Calculated properties

Formula & Space group & Theory & Mean nearest-neighbour (NN) distance of magnesium for a coordination number of 12 [Å] \\
\hline
MgRh$_{2}$In & Cmcm & r2SCAN & 2.862 \\
Mg2RhIn & Cmcm & r2SCAN & 2.927 \\